| crystal | symmetry | system | theory | result |
|---|---|---|---|---|
| YCoC | No. 131 | - | r²SCAN | calculated density 5.79 g/cm³; DOS(E_F) 0.50 per eV per atom |
| Ca5Mn4O9 | No. 139 | - | r²SCAN+U | volume per atom 12.5 Å³/atom |
| PtTh2Cl2 | No. 164 | - | r²SCAN+rVV10 | net magnetic moment μ 0.00 Bohr magnetons per atom |
| RbFe2F7 | Ima2 | - | r²SCAN+U | net magnetic moment μ 0.00 Bohr magnetons per atom |
| Ruddlesden-Popper Sr3Fe2O7 | - | - | r²SCAN+U | formation energy per atom -2.40 eV/atom |
| CsK2Bi | Fm-3m | - | r²SCAN+rVV10 | calculated density 4.26 g/cm³; decomposition energy ΔE_d (compound minus competing phases) -31 meV/atom |
| Na(BF4)Ne | No. 7 | - | r²SCAN | calculated density 2.09 g/cm³; cohesion energy 4.22 eV/atom |
| RbAu2Br7 | No. 15 | ISPIN = 1 | r²SCAN+rVV10 | calculated direct gap E_g^dir 0.88 eV |